Experimentally, unstrained LiNbO3 (R3c) has a smallest direct gap of 4.3 eV (single crystal, 298 K, direct transition). HSE06@PBE predicts that LiNbO3 in C2/m (+1.6% uniaxial strain along [010], other dimensions held) has a calculated smallest direct gap of 5.681 eV.

DFT (PBE) predicts that YSc$_2$In$_2$N$_5$ in R3m has a calculated smallest direct gap of 1.174 eV.

HSE06@PBE predicts that Ga$_5$AlAs$_6$ in P3m1 (biaxially strained by +2.4% in the (0001) plane) has a calculated smallest direct gap of 0.823 eV.

HSE03 predicts that ZrPtSi in F$\bar{4}$3m (biaxially strained by -1% in the (001) plane) has a calculated smallest direct gap of 2.263 eV.

HSEsol predicts that GeCO$_4$ in C2 has a calculated smallest direct gap of 4.460 eV.

DFT (PBEsol) gives InVO$_4$ in P$\bar{4}$2$_1$m a calculated smallest direct gap of 1.083 eV.

hybrid DFT (HSE06) gives ordered Sc$_{0.5}$In$_{0.5}$N in P4/mmm (uniaxial [110] strain of +2.4%) a calculated smallest direct gap of 1.717 eV.

B3LYP predicts that WTeMo$_2$O$_{12}$ in P4 has a calculated smallest direct gap of 2.221 eV.

DFT (r2SCAN) predicts that ordered MgSn$_{0.5}$Ge$_{0.5}$O$_3$ in R3 (external pressure of 4 GPa) has a calculated smallest direct gap of 4.230 eV.

Measurements on BAs (F-43m) find a smallest direct gap of 4.12 eV (298 K, ellipsometry). GW (G0W0@PBEsol) gives cubic BAs in F-43m a calculated smallest direct gap of 4.080 eV.

GW (G0W0@PBE) gives Tl$_3$AsS$_3$ in R3m (+2% biaxial strain parallel to (11$\bar{2}$0), zero out-of-plane strain) a calculated smallest direct gap of 1.538 eV.

HSE06@PBE gives InGa$_5$P$_6$ in R3 a calculated smallest direct gap of 2.020 eV.

In the lab, TiO2 (P42/mnm) shows a smallest direct gap of 3.2 eV (rutile). DFT (PBEsol) gives rutile TiO$_2$ in P4$_2$/mnm a calculated smallest direct gap of 1.869 eV.

WC gives Cu$_2$ZnZrS$_4$ in I$\bar{4}$2m (uniaxial [001] strain of -1.5%) a calculated smallest direct gap of 1.117 eV.

DFT (PBE) gives Pb2Zn2SeSTe2 in P3m1 a calculated smallest direct gap of 1.336 eV.

HSE06@PBE predicts that ordered Ba$_2$Hf$_{1.5}$Zr$_{0.5}$O$_5$S in P4mm (biaxially strained by +1% in the (001) plane) has a calculated smallest direct gap of 3.508 eV.

DFT (PBE) gives ordered BaZr$_{0.5}$Ti$_{0.5}$O$_3$ in Pmm2 (relaxed from a Pmm2 structure) a calculated smallest direct gap of 2.688 eV.

hybrid DFT (HSE06) predicts that a sheet of TiSSe (on the lattice of HfSSe) has a calculated smallest direct gap of 0.929 eV.

DFT (LDA) predicts that SnSSe in P2$_1$/m has a calculated smallest direct gap of 0.707 eV.

hybrid DFT (HSE06) predicts that ordered Hf$_{0.5}$Ti$_{0.5}$Cl$_4$ in P2 has a calculated smallest direct gap of 3.748 eV.

GW (G0W0@PBE) gives I-AuBr in I41/amd (+2% biaxial strain in the (110) plane) a calculated smallest direct gap of 2.494 eV.

DFT (PBEsol) gives ordered Cd$_{0.75}$Zn$_{0.25}$Te$_{0.5}$Se$_{0.5}$ in Amm2 a calculated smallest direct gap of 0.391 eV.

DFT (PBEsol) predicts that ordered Y$_3$Sc$_{0.5}$In$_{0.5}$N$_4$ in R$\bar{3}$m has a calculated smallest direct gap of 0.777 eV.

HSEsol predicts that a two-dimensional crystal of HfNI (+2% in-plane biaxial strain) has a calculated smallest direct gap of 2.961 eV.